{"formula": "gaseous InMe2Ph⁻", "case": "doublet, anion of: dimethyl(phenyl)indium", "xc": "ωB97X-D3(BJ)", "net atomic charge of indium in the Hirshfeld scheme [e]": 0.15, "net Hirshfeld charge of each methyl (CH3) ligand [e]": -0.34, "Hirshfeld charge on the phenyl ligand [e]": -0.46, "In Hirshfeld spin population": 0.73, "Hirshfeld spin population of each methyl group bound to the central atom": 0.09, "Hirshfeld spin population on the phenyl ligand": 0.10}
{"formula": "gaseous InCl3(PMe3)⁻", "case": "doublet, anion of: trichloro(trimethylphosphine)indium", "xc": "ωB97X-D3(BJ)", "net atomic charge of indium in the Hirshfeld scheme [e]": 0.23, "Hirshfeld charge on each Cl atom [e]": -0.44, "Hirshfeld charge on the trimethylphosphine ligand [e]": 0.09, "In Hirshfeld spin population": 0.62, "Hirshfeld ρ_s per Cl atom": 0.12, "Hirshfeld spin on the P(CH3)3 fragment": 0.01}
{"formula": "gaseous InH(OH2)⁻", "case": "doublet, in loosely held pieces, anion of: aquahydridoindium", "xc": "ωB97X-D3(BJ)", "net atomic charge of indium in the Hirshfeld scheme [e]": -0.56, "In Hirshfeld spin population": 0.90}
{"formula": "gaseous InH(NMe2)⁺", "case": "singlet, cation of: (dimethylamido)hydridoindium", "xc": "ωB97X-D3(BJ)", "net atomic charge of indium in the Hirshfeld scheme [e]": 0.96, "Hirshfeld charge of the lone H atom attached to the central In atom [e]": -0.01, "net Hirshfeld charge on the dimethylamide ligand [e]": 0.05}
{"formula": "gaseous InH(OtBu)", "case": "name: (tert-butoxo)hydridoindium", "xc": "ωB97X-D3(BJ)", "net atomic charge of indium in the Hirshfeld scheme [e]": 0.41, "Hirshfeld charge of the lone H atom attached to the central In atom [e]": -0.13, "Hirshfeld charge q(OtBu) [e]": -0.28, "In Hirshfeld spin population": 0.67, "Hirshfeld spin population of the monatomic H ligand on the central In": 0.18, "net spin population on the t-butoxy moiety from Hirshfeld partitioning": 0.15}
{"formula": "gaseous InEt2", "case": "name: diethylindium", "xc": "ωB97X-D3(BJ)", "net atomic charge of indium in the Hirshfeld scheme [e]": 0.35, "Hirshfeld partial charge of each Et group [e]": -0.17, "In Hirshfeld spin population": 0.69, "Hirshfeld spin population on each ethyl ligand": 0.15}
{"formula": "gaseous In(allyl)3", "case": "name: tris(allyl)indium", "xc": "ωB97X-D3(BJ)", "net atomic charge of indium in the Hirshfeld scheme [e]": 0.56, "Hirshfeld charge on each allyl ligand [e]": -0.19}
{"formula": "gaseous In(OiPr)2⁺", "case": "singlet, cation of: diisopropoxoindium", "xc": "ωB97X-D3(BJ)", "remark": "the ion is at best metastable", "net atomic charge of indium in the Hirshfeld scheme [e]": 0.94, "Hirshfeld charge on each isopropoxo ligand [e]": 0.03}
{"formula": "gaseous InBr3(CO)⁻", "case": "doublet, in loosely held pieces, anion of: tribromo(carbonyl)indium", "xc": "ωB97X-D3(BJ)", "net atomic charge of indium in the Hirshfeld scheme [e]": 0.21, "minimum Hirshfeld charge on a single Br atom [e]": -0.40, "most positive Hirshfeld charge on a single Br atom [e]": -0.38, "In Hirshfeld spin population": 0.63, "Hirshfeld ρ_s per Br atom": 0.12}
{"formula": "gaseous In(iPr)2⁻", "case": "singlet, anion of: diisopropylindium", "xc": "ωB97X-D3(BJ)", "net atomic charge of indium in the Hirshfeld scheme [e]": -0.09, "Hirshfeld charge on each isopropyl ligand [e]": -0.46}
{"formula": "gaseous In(vinyl)3⁻", "case": "doublet, anion of: trivinylindium", "xc": "ωB97X-D3(BJ)", "net atomic charge of indium in the Hirshfeld scheme [e]": 0.18, "Hirshfeld charge on each vinyl ligand [e]": -0.39, "In Hirshfeld spin population": 0.71, "Hirshfeld spin population on each vinyl ligand": 0.10}
{"formula": "gaseous InMe(NMe3)⁺", "case": "doublet, cation of: methyl(trimethylamine)indium", "xc": "ωB97X-D3(BJ)", "net atomic charge of indium in the Hirshfeld scheme [e]": 0.60, "Hirshfeld charge on the CH₃ ligand [e]": -0.01, "Hirshfeld charge on the trimethylamine ligand [e]": 0.41, "In Hirshfeld spin population": 0.61, "Hirshfeld spin population on CH₃": 0.30, "Hirshfeld spin population on the trimethylamine ligand": 0.08}
{"formula": "gaseous InMe2(acac)⁺", "case": "doublet, cation of: (acetylacetonato)dimethylindium", "xc": "ωB97X-D3(BJ)", "net atomic charge of indium in the Hirshfeld scheme [e]": 0.68, "net Hirshfeld charge of each methyl (CH3) ligand [e]": -0.09, "acac ligand charge (Hirshfeld) [e]": 0.49, "In Hirshfeld spin population": 0.01, "Hirshfeld spin population of each methyl group bound to the central atom": 0.01, "Hirshfeld spin population on the acetylacetonato ligand": 0.98}
{"formula": "gaseous InOI", "case": "name: iodooxoindium", "xc": "ωB97X-D3(BJ)", "net atomic charge of indium in the Hirshfeld scheme [e]": 0.62, "net atomic charge of oxygen in the Hirshfeld scheme [e]": -0.54, "net atomic charge of iodine in the Hirshfeld scheme [e]": -0.08}
{"formula": "gaseous InMe(NEtMe)⁺", "case": "singlet, cation of: (ethylmethylamido)(methyl)indium", "xc": "ωB97X-D3(BJ)", "net atomic charge of indium in the Hirshfeld scheme [e]": 0.85, "Hirshfeld charge on the CH₃ ligand [e]": 0.04, "Hirshfeld partial charge on the ethylmethylamino group [e]": 0.11}
{"formula": "gaseous InH2(NiPr2)", "case": "name: (diisopropylamido)dihydridoindium", "xc": "ωB97X-D3(BJ)", "net atomic charge of indium in the Hirshfeld scheme [e]": 0.47, "Hirshfeld atomic charge of each terminal H bound to the In centre [e]": -0.14, "Hirshfeld charge on the diisopropylamido ligand [e]": -0.18}
{"formula": "gaseous InMe2(NEt2)⁺", "case": "doublet, cation of: (diethylamido)dimethylindium", "xc": "ωB97X-D3(BJ)", "net atomic charge of indium in the Hirshfeld scheme [e]": 0.68, "net Hirshfeld charge of each methyl (CH3) ligand [e]": -0.07, "Hirshfeld charge on the NEt2 ligand [e]": 0.47, "In Hirshfeld spin population": 0.01, "Hirshfeld spin population of each methyl group bound to the central atom": 0.01, "Hirshfeld spin on the diethylamide ligand": 0.96}
{"formula": "gaseous InMe2(CH2SiMe3)⁺", "case": "doublet, cation of: dimethyl(trimethylsilylmethyl)indium", "xc": "ωB97X-D3(BJ)", "net atomic charge of indium in the Hirshfeld scheme [e]": 0.71, "net Hirshfeld charge of each methyl (CH3) ligand [e]": -0.04, "Hirshfeld charge on the trimethylsilylmethyl ligand [e]": 0.38, "In Hirshfeld spin population": 0.13, "Hirshfeld spin population of each methyl group bound to the central atom": 0.04, "Hirshfeld spin population on the trimethylsilylmethyl ligand": 0.79}
{"formula": "gaseous InH(OMe)2⁻", "case": "doublet, anion of: hydridodimethoxoindium", "xc": "ωB97X-D3(BJ)", "net atomic charge of indium in the Hirshfeld scheme [e]": 0.19, "Hirshfeld charge of the lone H atom attached to the central In atom [e]": -0.20, "charge on each OCH3 ligand (Hirshfeld) [e]": -0.49, "In Hirshfeld spin population": 0.71, "Hirshfeld spin population of the monatomic H ligand on the central In": 0.11, "Hirshfeld spin on each OCH3 ligand": 0.08}
{"formula": "gaseous InMe(NMe2)2", "case": "name: bis(dimethylamido)(methyl)indium", "xc": "ωB97X-D3(BJ)", "net atomic charge of indium in the Hirshfeld scheme [e]": 0.63, "Hirshfeld charge on the CH₃ ligand [e]": -0.16, "sum of Hirshfeld atomic charges within each NMe2 ligand [e]": -0.24}
{"formula": "gaseous In(NMe2)⁻", "case": "doublet, anion of: (dimethylamido)indium", "xc": "ωB97X-D3(BJ)", "remark": "more diffuse functions might bind the anion more", "net atomic charge of indium in the Hirshfeld scheme [e]": -0.45, "net Hirshfeld charge on the dimethylamide ligand [e]": -0.55, "In Hirshfeld spin population": 0.87, "NMe2 Hirshfeld spin population": 0.12}
{"formula": "gaseous InMe(SH)", "case": "name: methyl(sulfanyl)indium", "xc": "ωB97X-D3(BJ)", "net atomic charge of indium in the Hirshfeld scheme [e]": 0.38, "Hirshfeld charge on the CH₃ ligand [e]": -0.15, "Hirshfeld charge q(SH) [e]": -0.23, "In Hirshfeld spin population": 0.67, "Hirshfeld spin population on CH₃": 0.20, "Hirshfeld spin population on the sulfanyl ligand": 0.14}
{"formula": "gaseous InCl2(StBu)", "case": "name: (tert-butanethiolato)dichloroindium", "xc": "ωB97X-D3(BJ)", "net atomic charge of indium in the Hirshfeld scheme [e]": 0.57, "Hirshfeld charge on each Cl atom [e]": -0.26, "Hirshfeld charge on the tert-butanethiolato ligand [e]": -0.07}
{"formula": "gaseous In(O2CH)2", "case": "name: bis(formato)indium", "xc": "ωB97X-D3(BJ)", "net atomic charge of indium in the Hirshfeld scheme [e]": 0.62, "Hirshfeld charge on each formato ligand [e]": -0.31, "In Hirshfeld spin population": 0.74, "Hirshfeld spin population on each formato ligand": 0.13}